First-principles data

According to MS0, monoclinic La2CdSi2 (C2/m) (remark: doubtful: it includes the strain energy of another functional's geometry) has a ΔH_f of -0.51 eV atom⁻¹.

At the LAK level, hexagonal V3Hf3GeSi2 (P-62m) (remark: doubtful: it includes the strain energy of another functional's geometry) shows a ΔH_f of -0.22 eV atom⁻¹.

According to DFT-PBEsol, rhombohedral CdZnSeTe (R3m) has a ΔH_f of -0.43 eV atom⁻¹.

At the DFT-HSE06 level, Zr2TiCo3Cu6 (Cmmm) (remark: doubtful: it includes the strain energy of another functional's geometry) shows a ΔH_f of 0.03 eV atom⁻¹.

According to DFT-r2SCAN, orthorhombic Ti2RhNiAg2Al2 (F222) has a ΔH_f of -0.30 eV atom⁻¹.

According to DFT-r2SCAN, Ta12CoRh3 (Fm-3) has a ΔH_f of -0.28 eV atom⁻¹.

According to rev-vdW-DF2, trigonal TaAlSi (P3112) has a ΔH_f of -0.33 eV atom⁻¹.

According to DFT (LDA), hexagonal Hf3Zr3RhSb2 (P-62m) (remark: doubtful: it includes the strain energy of another functional's geometry) has a ΔH_f of -0.68 eV atom⁻¹.

According to SevenNet-l3i5 (machine-learned potential), orthorhombic MoNiB2 (Pnma) (remark: doubtful: it relaxed to a cell whose proportions differ from the given one's by over 8%) has a ΔH_f of -0.41 eV atom⁻¹.

At the DFT-r2SCAN level, trigonal In2TeSe (P-3m1) (remark: doubtful: it includes the strain energy of another functional's geometry) shows a ΔH_f of -0.56 eV atom⁻¹.

At the rVV10 level, monoclinic C14H10N4S4 (C2/m) shows a ΔH_f of 0.04 eV atom⁻¹.

At the GAM level, orthorhombic Ga2AlP3 (C222) shows a ΔH_f of -0.25 eV atom⁻¹.

At the MACE-MPA-0 (machine-learned potential) level, SrCaGe4O10 (P1) shows a ΔH_f of -2.22 eV atom⁻¹.

At the MACE-MPA-0 (machine-learned potential) level, tetragonal Fe8GaC4 (I4/m) shows a ΔH_f of 0.07 eV atom⁻¹.

At the DFT-HSE06 level, monoclinic In2GaSb3 (C2/c) (remark: doubtful: it includes the strain energy of another functional's geometry) shows a ΔH_f of 0.03 eV atom⁻¹.

At the PET-OMat-S (machine-learned potential) level, orthorhombic Ru5Ir (Amm2) shows a ΔH_f of -0.03 eV atom⁻¹.

At the DFT (LDA) level, tetragonal Nb2FeIr (P4/mmm) (remark: doubtful: it includes the strain energy of another functional's geometry) shows a ΔH_f of -0.21 eV atom⁻¹.

At the DFT-PBEsol level, tetragonal Pt5Ni3 (P4/mmm) (FM) shows a ΔH_f of -0.07 eV atom⁻¹.

At the BEEF-vdW level, Mo2OsTe4 (P-1) (remark: doubtful: it includes the strain energy of another functional's geometry) shows a ΔH_f of -0.21 eV atom⁻¹.

According to DFT-PBEsol, tetragonal EuCo4P3 (P4/mmm) has a ΔH_f of -0.89 eV atom⁻¹.

At the DFT-r2SCAN level, CrFe5Al4 (P4/mmm) (remark: doubtful: the cell isn't fully relaxed) shows a ΔH_f of -0.04 eV atom⁻¹.

At the DFT-HSE06 level, Sr2Ag2SeTeF2 (Cm) shows a ΔH_f of -2.13 eV atom⁻¹.

At the DFT-PBEsol level, hexagonal MoCo7 (P-6m2) shows a ΔH_f of 0.02 eV atom⁻¹.

At the RPA@r2SCAN level, hexagonal hafnium monosilicide (P63/mmc) shows a ΔH_f of -0.06 eV atom⁻¹. In the lab, HfSi (Pnma) shows a formation enthalpy of -34 kcal/mol (298 K, listed as formation energy).